First-principles data

compound; system; functional; remark; ΔE_seg for the most stable segregation site, bulk Rh substitutional reference (negative = attractive) [eV]
Zn solute at the Σ9(114)[11̄0] STGB in fcc Rh; A = 1.23 nm² per solute; DFT (PBEsol); the same calculation in r2SCAN missed its lab check; -0.28